With PBEsol, we obtain for MgTaPt2 [Pmm2] a bulk modulus of 199 GPa.